DFT results

CuNi3Ag2Sn2 in Pmm2 by SevenNet-l3i5 (machine-learned potential) → lowest ω_opt(Γ) (< 0 if imaginary) 71.71 cm-1
GeSi2S6 in C222, orthorhombic by HSE06@PBE → calculated E_g (direct) 2.284 eV
TaSi3C4 in P3m1, +1.6% uniaxial strain along [11-20] by PET-OMat-S (machine-learned potential) → volume per atom 12 Å3/atom
α-CsPbBr3 by DFT-PBE → cell length a 6.010 angstrom, theoretical density 4.436 g/cc, average nearest-neighbor distance ⟨d_NN⟩ 3.254 angstrom; vs observed: a = 5.874 Å (cubic perovskite); CsPbBr3 (orthorhombic, Pnma): density 4.87 g/cm³ (300 K)